{"formula": "AgGa3As2Se2", "sg": "P-4m2", "case": "+2.4% biaxial strain in the (110) plane, other dimensions held", "xc": "PBEsol", "remark": "without LO-TO splitting", "ω_max(Γ) [1/cm]": 257}
{"formula": "damiaoite (PtIn2)", "case": "[110], [001] shear strain component = +3%", "xc": "HSEsol", "remark": "without LO-TO splitting", "ω_max(Γ) [1/cm]": 149}